tetragonal VGaCu2Se4 (No. 82) by PBE → largest spin moment on one atom 1.785 μB
tetragonal ordered AlAs0.5Sb0.5 (No. 115) by PBE → lowest optical phonon at the zone centre (negative if imaginary) 69.19 cm⁻¹
monoclinic Ta2Br (No. 12) by PET-MAD-S 1.6 (machine-learned potential) → shear modulus (Hill average) 61.78 GPa, Young's modulus (Hill average) 160.8 GPa, Poisson's ratio (Hill average) 0.302, longitudinal speed of sound in a polycrystal 4.083 km/s, transverse speed of sound in a polycrystal 2.176 km/s, elastic Debye temperature 272.5 K
monoclinic ZrO2 (No. 14), -1.5% biaxial strain in the (001) plane by LDA → electron effective mass 1.39 electron masses